Simulation summary

AgCuIn2Te4 [I-4], Ge_{In} (site 1 of 2), 1 in 8 by hybrid DFT (HSE06) (remark: doubtful) => total spin magnetic moment of the cell 1 μ_B
InAl3Ga2As6 [P3m1], C_{As} (site 2 of 6), 4.17% C by DFT-PBEsol (remark: doubtful: the moment doesn't fit the electron count, so bands are partly filled on this k-mesh) => total spin magnetic moment of the cell 0.553 μ_B, largest on-site spin moment 0.041 μ_B
ordered Si1.5Ge1.5N4 [Pm], V_{N}^0 (site 5 of 8), 28-atom cell by DFT-PBEsol (remark: doubtful) => total spin magnetic moment of the cell 0.299 μ_B, largest on-site spin moment 0.029 μ_B
ordered Mg0.25Zn0.75O [Amm2], N_{O} (next to 1 Mg and 3 Zn), 1 in 16 by DFT (LDA) => total spin magnetic moment of the cell 1 μ_B, largest on-site spin moment 0.310 μ_B
YbMg2Bi2 [P-3m1], V_{Mg}^0, under -1.2% of biaxial strain in the (0001) plane, 30-atom cell by HSE06+D3(BJ) (remark: doubtful; 4f moments left out) => total spin magnetic moment of the cell 0.497 μ_B, largest on-site spin moment 0.050 μ_B
WMoS2Se2 [P-6m2], Sb_{W}, 1 in 4 by r2SCAN+rVV10 (remark: doubtful) => total spin magnetic moment of the cell 0.127 μ_B, largest on-site spin moment 0.022 μ_B
InGaAl2O6 [R3], V_{Ga}^0, 40-atom cell by DFT-PBE => total spin magnetic moment of the cell 2.998 μ_B, largest on-site spin moment 0.394 μ_B
aluminium monoxycarbide [P-6m2], P_{C}, 1 in 8 by DFT (LDA) (remark: doubtful: the moment doesn't fit the electron count, so bands are partly filled on this k-mesh) => total spin magnetic moment of the cell 0.708 μ_B, largest on-site spin moment 0.297 μ_B
4H-ZnS [P63mc], neutral Zn vacancy (site 1 of 2), under +1.6% of biaxial strain in the (0001) plane, 32-atom cell by DFT-PBE (remark: doubtful: the moment doesn't fit the electron count, so bands are partly filled on this k-mesh) => total spin magnetic moment of the cell 1.272 μ_B, largest on-site spin moment 0.133 μ_B
In3GaAlAs5 [Cm], In_{As}^0 (next to 3 Al and 1 In), 30-atom cell by DFT (r2SCAN) (remark: doubtful: the moment doesn't fit the electron count, so bands are partly filled on this k-mesh) => total spin magnetic moment of the cell 1.092 μ_B, largest on-site spin moment 0.172 μ_B
BaPbF6 [R-3m], neutral F interstitial, under +1.6% of biaxial strain in the (0001) plane, 24-atom cell by DFT-PBEsol => total spin magnetic moment of the cell 1 μ_B, largest on-site spin moment 0.361 μ_B
boron nitride, O_{N} in a sheet, 1 in 16 by DFT (r2SCAN) => total spin magnetic moment of the cell 1 μ_B, largest on-site spin moment 0.093 μ_B
YScAlN3 [P3m1], neutral Al vacancy, 24-atom cell by revTPSS (remark: doubtful: the moment doesn't fit the electron count, so bands are partly filled on this k-mesh) => total spin magnetic moment of the cell 1.292 μ_B, largest on-site spin moment 0.185 μ_B
VCoSi [F-43m], Pd_{Co}, 12.5% Pd by DFT (r2SCAN) (remark: doubtful) => total spin magnetic moment of the cell 0.259 μ_B, largest on-site spin moment 0.039 μ_B
Hf2ZrS6 [P-3m1], As_{S} (site 1 of 3), 1 in 24 by r2SCAN+D3(BJ)-ATM (remark: doubtful: the moment doesn't fit the electron count, so bands are partly filled on this k-mesh) => total spin magnetic moment of the cell 0.750 μ_B, largest on-site spin moment 0.220 μ_B
In6NP5 [P2], In_{P}^0 (site 3 of 3), 24-atom cell by DFT (r2SCAN) (remark: doubtful) => total spin magnetic moment of the cell 0.221 μ_B, largest on-site spin moment 0.035 μ_B
ZrTiS4 [P-3m1], V substituting for Ti, 1 in 4 by r2SCAN+D3(BJ)-ATM => total spin magnetic moment of the cell 1.007 μ_B, largest on-site spin moment 1.129 μ_B
ordered Si0.125Ge0.875 [P-43m], V_{Ge}^0 (next to 4 Ge), 32-atom cell by DFT-PBEsol (remark: doubtful: the moment doesn't fit the electron count, so bands are partly filled on this k-mesh) => total spin magnetic moment of the cell 0.804 μ_B, largest on-site spin moment 0.025 μ_B
nitratine (nitrate of soda), N_{i}^0, 30-atom cell by r2SCAN+D3(BJ)-ATM => total spin magnetic moment of the cell 1 μ_B, largest on-site spin moment 0.212 μ_B
Ga4TeSe2S [P3m1], V_{Ga}^0 (site 3 of 4), 32-atom cell by PBE+D3(BJ) (remark: doubtful) => total spin magnetic moment of the cell 0.333 μ_B, largest on-site spin moment 0.056 μ_B
CoC2N2S2 [C2/m], V_{Co}^0, 28-atom cell by LDA+U => total spin magnetic moment of the cell 5.019 μ_B, largest on-site spin moment 2.224 μ_B
Ga3Nb3N8 [Pm], Zn_{Ga} (site 2 of 3), 1 in 6 by PW91 (remark: doubtful) => total spin magnetic moment of the cell 0.903 μ_B
titanium cobalt antimonide [R3m], Fe_{Co}, under -2% of biaxial strain in the (111) plane (on the ordered crystal's own axes), 25% Fe by RPBE (remark: doubtful: the moment doesn't fit the electron count, so bands are partly filled on this k-mesh) => total spin magnetic moment of the cell 0.612 μ_B, largest on-site spin moment 0.569 μ_B
ordered SnS1.75Se0.25 [R3m], Sb_{Sn} (next to 6 S), 1 in 8 by DFT-PBE (remark: doubtful: the moment doesn't fit the electron count, so bands are partly filled on this k-mesh) => total spin magnetic moment of the cell 0.553 μ_B, largest on-site spin moment 0.073 μ_B